Simulation summary

formula  case  method  remark  result
HCN* → CN* + H* on the Al-terminated Al3Ta(110) surface  -  harmonic transition-state theory on rev-vdW-DF2  this method missed its lab check on barriers  log10(k_f/s⁻¹) at 200 °C 3.0; log10(k_f/s⁻¹) at 300 °C 4.9; log10(k_f/s⁻¹) at 400 °C 6.2; base-10 logarithm of the per-site reverse rate constant in s⁻¹ at 300 °C and unit coverages 7.8; log10 of the reactive sticking coefficient at 300 °C -0.9
clean W(110) surface  reaction SiPh(OMe)3 → C9H13O3Si* + H* (by C-H scission; SiPh(OMe)3 = trimethoxy(phenyl)silane), surface cell area 1.13 nm², p = 10 Pa  transition-state theory on optB88-vdW//r2SCAN+rVV10  r2SCAN+rVV10 missed its lab check on sticking probabilities; crowded by its periodic images; with estimated vibrations  k_B T² d ln k/dT for the reaction from the adsorbed state at 250 °C 0.81 eV; log10 of the forward rate constant from the adsorbed state (s⁻¹) at 250 °C 5.5; lg(k_rev/s⁻¹), T = 250 °C 4.4; log10 of the probability of reaction per gas-surface collision at 250 °C 0.0
low quartz (SiO2)  nearest-neighbor F_O–Mg_Si pair, charge 0, spin 1/2, about C1 symmetry, nucleus: O with 1 Si at 1.57 Å and 1 Mg at 1.82 Å, 2.97 Å from the atom with the most spin  DD-PBE0 on HSE06 geometries  HSE06, which gave the structure, may spread the hole too far  isotropic part of the ¹⁷O hyperfine tensor -3.31 MHz; electron–nuclear dipolar coupling constant T for ¹⁷O (A∥ = A_iso + 2T) -1.93 MHz; nuclear quadrupole coupling constant of ¹⁷O -2.77 MHz; Voronoi spin population of the atom 0.010 electrons
β-Si3N4  nearest-neighbor O_N–Si_N pair, charge -1, C1 symmetry, atom: the defect's O, with 2 Si as neighbours  r²SCAN  -  ∠(Si–O–Si) 139 °
vacuum-separated HfO2 (101) slab containing 2 cation planes and constructed from the tetragonal structure (space group P42/nmc)  top and bottom surfaces each with 4 H2O added per 45 Å², Miller indices of the 3.6 × 3.6 × 5.2 Å cell  r2SCAN+rVV10  not checked against measurements; it may have no barrier to the lower form; only metastable  surface stress component parallel to the 7.13 Å lattice vector (positive = tensile) -1.16 N/m; surface stress f_⊥ (perpendicular to the 7.13 Å cell edge, positive for tension) 1.52 N/m; shear surface stress abs(f_12) (axis 1 along the 7.13 Å lattice vector) 0.01 N/m
AlN(0001), with NH2 on three in four of the top Al atoms and NH3 on the rest  aniline adsorbed, 1.00 nm² cell  r2SCAN+rVV10  not checked against measurements; the polar slab has an unscreened field  molecular adsorption energy (negative if bound) -0.66 eV
the aqueous equilibrium [YF3(H2O)4] + F⁻ ⇌ [YF4(H2O)3]⁻ + H2O  -  DLPNO-CCSD(T)/CBS//B3LYP-D4 plus ωB97M-V/SMD solvation with no outer waters  the same calculation in ωB97M-V/SMD missed its lab check; the method's mean absolute error on like measurements is 9.5 log units  log₁₀ K_bind (25 °C) 11.8
the reaction AlF2* → AlF* + F* on Mo(110)  -  rev-vdW-DF2  -  breaking Al-F bond distance at the TS 2.34 angstrom; magnitude of the imaginary vibrational wavenumber at the saddle point, slab kept rigid 158 1/cm; net Bader charge on the adsorbate in the activated complex -0.37 e; zero-point vibrational energy correction to the forward reaction barrier -0.03 eV
Cu_Al at the Σ5 (210)[001] STGB in L1₂ Al3Sc  solute replacing Al at 1.9 Å from the GB plane, coverage of 1 atom per 1.12 nm²  r²SCAN  not checked against measurements  segregation energy relative to a substitutional site in bulk Al3Sc (negative = favorable segregation) -0.28 eV
near-interfacial V_O defect with one N atom added, a-SiO2 on a-InGaZnO4  depth in a-InGaZnO4 = 0.7 Å, relative to interface 2  r²SCAN  one site in one model; shallow levels aren't counted  equilibrium charge state for E_F = E_VBM of a-InGaZnO4 2 e; thermodynamically stable charge state for E_F at the a-InGaZnO4 CBM -1 e
amorphous indium zinc oxide with an atomic In:Zn ratio of 2:1  In atom (bonded to 5 O; 3.89 Å from the defect) at an O vacancy holding one H (charge +1; as H on metal; the missing O was bonded to 3 In and 1 Zn; nearest metals Zn at 1.8 Å, In at 2.1 Å, In at 2.3 Å, In at 2.6 Å and In at 3.4 Å)  r²SCAN  not checked against measurements; a learned potential made the glass; without the cell's charged background, about 0.2 eV higher per unit of positive charge; with the core hole its sign may differ  In 1s binding energy shift in the initial-state approximation, relative to the In mean in the pristine film -0.13 eV; initial-state In 1s core-level shift (CLS) from the same atom's binding energy in the pristine structure -0.16 eV
CHCHC* → CHC* + CH* on Rh(111) precovered with 4.0 I atoms/nm²  1.01 nm² of surface per periodic cell  rev-vdW-DF2  -  d(C–C) at the saddle point for the bond being cleaved 2.04 angstrom; magnitude of the imaginary vibrational wavenumber at the saddle point, slab kept rigid 430 1/cm; net Bader charge on the adsorbate in the activated complex -0.59 e; zero-point vibrational energy correction to the forward reaction barrier -0.11 eV